DFT-r2SCAN predicts that Si on Ta's site in Ta (space group Im-3m) (remark: not checked against measurements) has a solution energy (against bulk Si) of -0.60 eV.
r2SCAN+rVV10 gives the reaction O-SiH3* + NH3 → O-SiH2(NH2)* + H2 (co-reactant's ligand exchange; following O-H* + SiH3(NiPr2) → O-SiH3* + HNiPr2; the grafted Si is bonded to one O of the surface) on low-cristobalite SiO$_{2}$(101) with 4.9 single silanol groups per square nanometre (A = 1.63 nm² per surface cell) (remark: this method missed its lab check on barriers; a higher saddle may lie on the way) an activation barrier (from the adsorbed state) of 1.20 eV, a transition-state energy (relative to the separated reactants) of 0.49 eV and a reverse barrier (from the adsorbed products) of 1.48 eV.
LDA on r2SCAN+rVV10 geometries gives the 10-cation-layer free-standing (11$\bar{2}$0) slab of hexagonal wurtzite AlN (P63mc) (after adsorption of 1 NH$_{3}$ per 27 Å² on each of the two surfaces) (remark: not checked against measurements) a surface energy (mean of both faces, relative to the crystal and free NH3 at 0 K) of 1.21 J/m², an energy relative to the bulk wurtzite (P63mc) phase and free NH3 at 0 K of 201.6 meV per cation and an energy change from the bare film (per NH3 taken up, negative if favorable) of -2.285 eV.
DFT-r2SCAN gives the C$_\text{i}$-Sn$_\text{Si}$ associate in Si (ground-state configuration in each charge state) a relaxation volume (charge 0) of 19.4 Å³, a slope of the formation energy with tensile biaxial strain in the (001) plane (charge 0, minimum over orientations) of -237 meV/%, a slope of the formation energy with tensile biaxial strain in the (001) plane (charge 0, maximum over orientations) of 30 meV/%, a slope of the formation energy with tensile strain under uniaxial stress along [110] (charge 0, minimum over orientations) of -147 meV/% and a slope of the formation energy with tensile strain under uniaxial stress along [110] (charge 0, maximum over orientations) of 67 meV/%.
r2SCAN molecular dynamics gives a recoiling C atom in cubic SiC (space group F$\bar{4}$3m) (PKA coordinated by 4 Si, 184-atom supercell, 0 K, recoil direction [0.32 -0.48 1], 26° from the direction to a bonded neighbor, impact parameter 0.8 Å with the Si atom 1.7 Å ahead) (remark: not checked against measurements) an energy stored in the relaxed damage (after a recoil of 39.1 eV) of 11.66 eV and an energy stored in the relaxed damage (after a recoil of 42.8 eV) of 11.71 eV.
DFT (LDA) predicts that In-doped wurtzite AlN with In on 4.17% of cation sites (0 GPa, one Al$_{46}$In$_{2}$N$_{48}$ quasirandom supercell, spatially uniform +P to −P switching through P6_3/mmc) (remark: the same calculation in r2SCAN+rVV10 missed its lab check; real films switch at far lower fields) has an intrinsic coercive field from the path's steepest slope (forward) of 29.8 MV/cm and an intrinsic coercive field from the path's steepest slope (backward) of 29.8 MV/cm.
transition-state theory with Eckart tunneling on PW6B95-D3(BJ)//ωB97X-D3(BJ) predicts that the gas-phase reaction Hf(CH3)2Cp2 + HOSiH2OSiH2OH → Hf(OSiH2OSiH2OH)(CH3)Cp2 + CH4 (second reactant: a molecular model of a pair of neighbouring silanols; surface modeled: silica) (remark: not checked against measurements; a proton relay through the neighboring OH wasn't searched, and can be far lower) has a log10 of the rate constant in cm³ molecule⁻¹ s⁻¹ (100 °C, high-pressure limit) of -17.2, a log10 of the rate constant in cm³ molecule⁻¹ s⁻¹ (200 °C, high-pressure limit) of -17.3, a log10 of the rate constant in cm³ molecule⁻¹ s⁻¹ (300 °C, high-pressure limit) of -17.4 and a log10 of the rate constant in cm³ molecule⁻¹ s⁻¹ (400 °C, high-pressure limit) of -17.4.
HSE06 on r2SCAN geometries predicts that an O atom (bonded to 3 Ga; 2.23 Å from the defect) at an O vacancy (charge +2; the missing O was bonded to 3 Ga; nearest metals Ga at 2.2 Å, Ga at 2.3 Å, Ga at 2.7 Å, Ga at 3.3 Å and Ga at 3.8 Å) in amorphous Ga2O3 (remark: such values missed their lab check; a learned potential made the glass) has a quadrupole coupling C_Q of ¹⁷O of 7.14 MHz.